Simulation summary

Q: What does optB88-vdW//rev-vdW-DF2 give for SiF₂I adsorbed on the Si-terminated TaSi₂(10-12) surface (remark: the same calculation in rev-vdW-DF2 missed its lab check)?
A: The formation energy with HF(g), SiH₄(g), HI(g) and H₂(g) as reference species is -4.29 eV.

Q: What does a mean-field microkinetic model on rev-vdW-DF2 (worse than guessing on published processes) give for thermal ALD of IrSi on Si-terminated IrSi(011) (axes b < a < c) from Ir(CH2CHCH2)3, then SiHCl3, then H2 (doses: 10 Pa for 2 s then 100 Pa for 10 s then 100 Pa for 10 s, with 5 s purges) (remark: this model missed its lab check; growth from the precursor alone may be false; the model has no sink for the precursor's carbon, so any that stays limits growth; no growth of IrSi, with solid C favoured; that may be false, as this functional puts deposition too far uphill)?
A: The net GPC (Ir, 100 °C) is 0.00 atoms/nm² and the net GPC (Si, 100 °C) is 0.00 atoms/nm².

Q: What does scalar-relativistic MP2 give for an isolated V⁰–Fe⁰ atom pair (lowest electronic state found, relative to the separated-atom limit) (remark: not checked against measurements; less sure, as one determinant describes the pair poorly; far from CCSD(T), as second order isn't enough)?
A: The pair potential V(r) at r = 1.3 Å is 3.384 eV, the pair potential V(r) at r = 1.4 Å is -5.741 eV, the pair potential V(r) at r = 1.5 Å is -4.982 eV and the pair potential V(r) at r = 1.6 Å is -7.406 eV.

Task: estimate the ωB97M-V//r2SCAN+rVV10 result for an inhibitor layer of octylphosphonic acid (bound by OctPO3H2 + OH* → PC8H18O3* + H2O) on methylated amorphous SiO2 (a model of SiOCH), with 2.8 Si-CH3 and 1.4 OH per nm² (1.45 nm² cell) (remark: r2SCAN+rVV10 missed its lab check on layers' densities and losses; another form might fill its gaps; one patch of a glass that a learned potential made; the slab may have a lower form).
Answer: reaction energy per added molecule from 0 to 0.7 per nm² -0.79 eV and reaction energy per added molecule from 0.7 to 1.4 per nm² 0.10 eV

Task: estimate the detailed balance with unit sticking on r2SCAN+rVV10//rev-vdW-DF2 result for Al(N(CH₃)₂)Br₂* on Al/Sc-terminated Al₃Sc(111) (remark: the same calculation in rev-vdW-DF2 missed its lab check on binding energies).
Answer: log10 of the desorption rate constant in s⁻¹ at 200 °C -3.8, log10 of the desorption rate constant in s⁻¹ at 300 °C 0.0 and log10 of the desorption rate constant in s⁻¹ at 400 °C 2.7

Task: estimate the CCSD(T)//ωB97X-D3(BJ) result for the gas-phase dissociative electron attachment e⁻ + GeMe2Cl → GeMeCl⁻ + CH3 (remark: not checked against measurements).
Answer: thermochemical threshold Eth(0 K) 0.69 eV

Task: estimate the HSE06 on r2SCAN+rVV10 geometries result for Al substituting for Hf paired with an O vacancy at the 180° domain wall on (110) in polar orthorhombic (Pca2₁) HfO₂ (with the tetragonal pattern reversed and the polar layers in register, charge +1, defect at (0, 0, 0) and (0.25, -0.25, 0.25) of the non-polar parent's cell, 3-fold O site, one defect per 73 Å² of wall, wall moving with oxygen crossing the cation plane) (remark: not checked against measurements; depends on the cell's width; an upper bound; uncorrected for its images' field, which can attract the wall).
Answer: activation energy for the domain wall to step through the defect (easier direction) 0.152 eV, activation energy for the domain wall to step through the defect (harder direction) 0.964 eV, overall migration barrier of the domain wall past the defect in the easier direction 1.157 eV and overall energy barrier for the domain wall to pass the defect, harder direction 1.158 eV

Task: estimate the HSE06 on r2SCAN+rVV10 geometries result for Zr-substituted perovskite BaTiO₃ (6 Zr on Ti sites per 8 formula units) (one quasirandom arrangement, vanishing stress tensor, sp. gr. P4mm) (remark: not checked against measurements; its symmetry isn't settled).
Answer: computed band gap 4.27 eV

Task: estimate the r2SCAN+rVV10 result for polar o-ZrO₂ with 6.25% of the cations replaced by Al, placed by filling adjacent cation planes normal to its b axis in turn, and 1.56% of the O sites vacant for compensation (at zero stress, Zr₃₀Al₂O₆₃ supercell without domain walls, tensor axes: 1 long axis, 3 along P (P = 0 in fluorite)) (remark: not checked against measurements).
Answer: C44 74 GPa, C55 61 GPa and C66 98 GPa

Task: estimate the HSE06 on r2SCAN geometries result for an H atom (neighbours Zn at 1.76 Å (which has 4 O); nearest O at 2.31 and 2.54 Å) with the most spin in its sphere at interstitial H (charge 0; as H on metal; nearest metals Zn at 1.8 Å, Zn at 2.4 Å, Zn at 2.4 Å, Zn at 2.7 Å and Zn at 3.1 Å) in amorphous In-Ga-Zn oxide (In:Ga:Zn = 1:1:2) (remark: a learned potential made the glass; this form is never the stable one in HSE06).
Answer: ¹H isotropic hyperfine parameter a 1036 MHz, smallest-magnitude eigenvalue of the ¹H hyperfine matrix 1034 MHz, ¹H A-tensor principal value (middle by absolute value) 1037 MHz and A_max(¹H) (hyperfine principal value of largest magnitude) 1038 MHz

Q: What does HSE06 give for F on O's site in amorphous In-Ga oxide (In:Ga = 1:5) (mean over 6 sites with 2 Ga around the defect's anion, Fermi level at the conduction band minimum, against ½F2 and ½O2) (remark: a learned potential made the glass; not checked against measurements; some of its traps are shallow in r2SCAN, and may ionise in a larger cell)?
A: The defect formation energy, q = -1 is 0.99 eV.

Q: What does r2SCAN + transition-state theory with r2SCAN vibrations give for Rh2Si (space group Pnma) (0.2 at.% excess Si) (remark: this method missed its lab check on diffusion in compounds; a lower path may exist)?
A: The diffusion activation energy Q in the b direction at 300 °C for net transport of entire formula units (not tracer diffusion) is 1.27 eV, the log10 of the mass-transport (not tracer) diffusion coefficient of whole formula units in cm²/s at 100 °C along the b axis is -23.3, the log10 of the mass-transport (not tracer) diffusion coefficient of whole formula units in cm²/s at 300 °C along the b axis is -17.2, the log10 of the mass-transport (not tracer) diffusion coefficient of whole formula units in cm²/s at 400 °C along the b axis is -15.5, the frequency factor of the diffusion coefficient for net transport of entire formula units in the b direction (not tracer diffusion) is 9e-07 cm²/s and the pressure-derived activation volume Va of the formula-unit mass-transport diffusivity (non-tracer), along [010] is 0.80 atomic volumes.

Task: estimate the ωB97M-V//ωB97X-D3(BJ) result for gaseous GaMe2(NEtMe) (name: (ethylmethylamido)dimethylgallium) (remark: not checked against measurements).
Answer: adiabatic ionization energy 7.33 eV

Task: estimate the PBE0-D3(BJ)//ωB97X-D3(BJ) result for the dissociation of an isolated CuO₂ molecule into CuO and O⁻ upon capture of a free electron (remark: not checked against measurements; the double hybrid and the other functionals disagree; a ground state's spin is unsure).
Answer: thermochemical threshold Eth(0 K) 1.36 eV

Q: What does optB88-vdW//r2SCAN+rVV10 give for the reaction HfCp(NMe2)3 → C11H22HfN3* + H* (by C-H scission; HfCp(NMe2)3 = (cyclopentadienyl)tris(dimethylamido)hafnium) at a full inhibitor layer of trimethoxy(propyl)silane (bound by Si(nPr)(OMe)3 → SiC5H13O2* + CH2O* + ½ H2; 2.0 per nm²), less one molecule per cell, on bare W(110) (1.48 nm² cell) (remark: not checked against measurements; the reference layer relaxed to a lower form)?
A: The saddle-point energy relative to the isolated reactants is -1.02 eV, the barrier height measured from the adsorbed state is 0.63 eV, the change in transition-state energy due to the inhibitor (inhibited − uninhibited, most favorable site on each) is 1.50 eV and the reaction energy from the separated reactants to the adsorbed products is -2.09 eV.

Q: What does RPBE//rev-vdW-DF2 give for Ir(CH₂CHCH₂)₂(CH₂CHCH)(ads) → Ir(CH₂CHCH₂)₂(ads) + CH₂CHCH(ads) on Ir(111)?
A: The transition-state energy relative to the adsorbed reactant is 0.19 eV.

Q: What does rev-vdW-DF2 give for SiCl₂(CH₃)₂ adsorbed on the Ni(111) surface?
A: The change in zero-point energy upon adsorption is 0 eV, the q_ads (Bader) is 0.00 e, the Δφ on adsorption at 0.85 nm² per adsorbate is -0.52 eV and the highest unscaled harmonic adsorbate frequency ω_max is 3030 cm^-1.

Task: estimate the HSE06 on r2SCAN geometries result for an O atom (neighbours Ga at 1.89 Å (which has 4 O), Zn at 2.00 Å (3 O), In at 2.10 Å (6 O); 3.55 Å from the defect) at an O vacancy holding one H (charge -1; as H on metal; the missing O was bonded to 2 In and 2 Zn; nearest metals Zn at 1.8 Å, In at 2.1 Å, Zn at 2.1 Å, In at 2.4 Å and Ga at 3.3 Å) in non-crystalline InGaZnO₄ formed by cooling at 270 kelvin per picosecond (remark: such values missed their lab check; a learned potential made the glass; it may ionize in a larger cell; metals trap two of the electrons, and in HSE06 such forms are almost never as stable as charge +1).
Answer: ¹⁷O quadrupole coupling constant (C_Q) -4.27 MHz and EFG asymmetry parameter η 0.69

Task: estimate the one-shot HSE06 on r2SCAN+rVV10 orbitals and geometries result for a polar o-phase (Pca21) ZrO₂ (001) film with 6 layers of metal ions and vacuum on both sides (c as polar axis, both surfaces NH-substituted (1 NH for 1 O per 27 Å² on each), P+ and P− faces as cut) (remark: not checked against measurements; the film left that phase as it relaxed, and what it became depends on the search; rough, as the bare film leaves this phase).
Answer: E_sub per O replaced by NH (referenced to the clean slab, NH₃ consumed, H₂O formed, negative if favored) 0.806 eV

Task: estimate the r2SCAN result for a complex of an Al-site vacancy and a H interstitial defect (V_Al–Hᵢ) in rhombohedral LaAlO₃ (space group R-3c) (ground-state structure at each charge state q) (remark: rough, as the host's stress is far from linear; not checked against measurements).
Answer: ΔV_rel (q = -2, EF = EV) 7.0 Å^3, relaxation volume for q = -2, EF at the CBM 8.8 Å^3, gradient of formation energy against tensile biaxial strain, (001) plane, charge -2, p-type limit (EF at VBM) -142 meV/%, strain derivative of the defect formation energy for uniaxial stress along [100] (tensile strain positive), charge state -2, EF at the VBM, minimum over defect orientations -63 meV/% and strain coefficient of the formation energy (tension positive) for uniaxial loading along [100] with free lateral relaxation, most positive over orientations, charge -2, Fermi level at EV -8 meV/%

Task: estimate the ωB97M-V//ωB97X-D3(BJ) result for gas-phase fragmentation of the YCl₃⁻ anion to Cl⁻ and neutral YCl₂ (remark: not checked against measurements).
Answer: dissociation energy (T = 0 K) 3.21 eV

Task: estimate the HSE06 result for interstitial Li inside the layer in free-standing monolayer 2H-WSe2 (remark: the same atoms are lower as another defect; not checked against measurements).
Answer: binding energy of the free neutral atom to the sheet (positive if bound) -1.82 eV

Q: What does PBEsol on HSE06 geometries give for Y substituting for Si (YSi) in beta-Si₃N₄ (charge -2, spin 1/2, about Cs symmetry, nucleus: N with 2 Si at 1.62 to 1.65 Å and 1 Y at 2.11 Å, 2.11 Å from the atom with the most spin, mean of 2 alike) (remark: this charge is never the stable one)?
A: The ¹⁴N isotropic hyperfine coupling constant is 8.43 MHz, the axial part b of the ¹⁴N hyperfine interaction (A∥ = a_iso + 2b) is 0.95 MHz and the integrated spin magnetization in the atom's Voronoi volume is 0.035 electrons.

Q: What does r2SCAN+rVV10 give for the tetragonal (P42/nmc) phase of ZrO₂ doped with Cr on 6.25% of cation sites, with 1.56% of the O sites vacant for charge compensation (σ = 0, single SQS configuration, Zr₃₀Cr₂O₆₃) (remark: not checked against measurements)?
A: The average high-frequency dielectric constant ε∞ is 5.10.

Q: What does ωB97M-V/SMD//B3LYP-D4 give for Si–N bond rupture upon NH₃ attack on the silicon nitride model compound Si(NH₂)₃-NHSiH₃ in aqueous media (1 M etchant, 3 more waters treated explicitly, associative channel) (remark: this method missed its lab check)?
A: The product complex (PC) electronic energy relative to infinitely separated reactants is -48.4 kJ/mol.

Task: estimate the ωB97M-V//ωB97X-D3(BJ) result for gaseous AlBr2(NHMe2) (name: dibromo(dimethylamine)aluminium) (remark: not checked against measurements).
Answer: adiabatic ionization energy 5.70 eV

Q: What does HSE06 on r2SCAN geometries give for an H atom (neighbours Ga at 1.55 Å (which has 3 O); nearest O at 2.58 and 2.84 Å) at an O vacancy holding one H (charge 0; as H on metal; the missing O was bonded to 3 Ga; nearest metals Ga at 1.7 Å, Ga at 2.0 Å, Ga at 2.1 Å, Ga at 3.4 Å and Ga at 3.6 Å) in a-InGaZnO (In:Ga:Zn = 1:3:2) (remark: a learned potential made the glass; this form is never the stable one in HSE06)?
A: The s-orbital spin population in the atom's PAW sphere is 0.015 electrons.

Task: estimate the r2SCAN result for Al-terminated fluorite PtAl2(111) with a flat, clean surface (termination with the outermost layer 0.85 Å above the (Pt) layer beneath it, primitive surface unit cell).
Answer: percentage change in the first interlayer spacing on relaxation -29.5 %

Task: estimate the scalar-relativistic r2SCAN result for an isolated Mn⁰–Ge⁰ atom pair (lowest-energy state found, ratio of the interatomic potential to the unscreened nuclear repulsion) (remark: not checked against measurements).
Answer: screening function χ at an internuclear separation of 0.25 Å 0.184, screening function χ at an internuclear separation of 0.3 Å 0.143, screening function χ at an internuclear separation of 0.35 Å 0.115, screening function χ at an internuclear separation of 0.4 Å 0.0903, screening function χ at an internuclear separation of 0.45 Å 0.0700 and screening function χ at an internuclear separation of 0.5 Å 0.0552

Q: What does ωB97M-V//PBE0-D3(BJ) give for the gas-phase reaction Ga(iPr-amd) → Ga + iPr-amd (iPr-amd: N,N'-diisopropylacetamidinato) (remark: not checked against measurements)?
A: The BDE_298 is 352.7 kJ/mol, the ΔG (298 K, 1 bar) is 316 kJ/mol, the ΔG (500 K, 1 bar) is 288 kJ/mol and the ΔG (700 K, 1 bar) is 260 kJ/mol.

Q: What does ωB97X-D3(BJ) give for gaseous Mo(NtBu)2(NH2)⁻ (singlet, anion of: amidobis(tert-butylimido)molybdenum)?
A: The center-to-ligand d_min(Mo–N) is 1.755 Å, the longest Mo–N distance from the central atom to a ligand is 2.000 Å, the N-Mo-N bond angle (min.) is 118 degrees and the largest N–Mo–N bond angle is 121 degrees.

Task: estimate the r2SCAN result for the 180° polarization domain wall with (100) as its wall plane in ferroelectric tetragonal PbTiO₃ (-1% biaxial strain, ⊥ Ps) (remark: not checked against measurements).
Answer: change in polarization across the domain wall 244.9 μC/cm2